Simulation summary

Crystal	Space group	Functional	Result
tetragonal TaVRh	P4mm	r²SCAN	smallest vanadium–vanadium separation d_min 2.55 Å; V–Rh nearest-neighbor distance 2.59 Å; Ta–V nearest-neighbor distance 2.69 Å; Ta–Rh nearest-neighbor distance 2.71 Å
tetragonal Cu2HgSiS4	I-42m	r2SCAN shifted to the HSE06 gap	theoretical excess of the optical onset over the energy gap 0.03 eV; direct absorption edge (α = 10 μm⁻¹) 2.64 eV; α_direct at λ = 589 nm 5.0 per μm; limiting efficiency of a 0.5-micrometre-thick solar cell based on the direct absorption spectrum 29.5 %
tetragonal TlPb2Br5	I4/mcm	r2SCAN+rVV10	per-atom electron population of the occupied Tl(6s) states 2.0; mean energy of the filled thallium 6s states measured from the valence band edge -3.26 eV; per-atom electron population of the occupied Tl(6p) states 0.8; per-atom electron population of the occupied Pb(6s) states 2.0; mean energy of the filled lead 6s states measured from the valence band edge -6.44 eV; per-atom electron population of the occupied Pb(6p) states 1.4
rhombohedral BaGa	R-3m	r2SCAN+rVV10	average Ba Bader charge 0.76 e; average Ga Bader charge -0.76 e
monoclinic MnP2O6	C2/c	r2SCAN+U	mean local plus induced spin moment per Mn atom 5 Bohr magnetons
monoclinic Nb2Ru2BiAs	Pm	r²SCAN	Nb–Ru nearest-neighbor distance 2.49 Å; Ru–As nearest-neighbor distance 2.55 Å; Ru–Bi nearest-neighbor distance 2.66 Å
monoclinic Sr2ZrTaO6	C2/m	r²SCAN	theoretical energy gap including spin-orbit interaction 0.00 eV
BaRuSnP	P4/nmm	r2SCAN+rVV10	maximum ρλ over the transport axes 110 ×10⁻¹⁶ Ω m²
rhombohedral PbBi2Te2Se2	R-3m	HSE	theoretical E_g 0.73 eV
triclinic C14H12N2O3	P-1	r2SCAN+rVV10	electron density-of-states effective mass 5.8 m_e; CB effective density of states at 300 K 3.5e+20 cm⁻³; ΔE to next CB 0.06 eV; hole effective mass 19 m_e; m_h* (DOS) 10 m_e; N_V (300 K) 8.2e+20 cm⁻³
monoclinic KHgBr2Cl	P21/m	r2SCAN+rVV10	cell volume per atom 31.5 A^3/atom
monoclinic CsRbCu2Se2	P21/m	r2SCAN+rVV10	energy separation ΔE to the next valence band 0.01 eV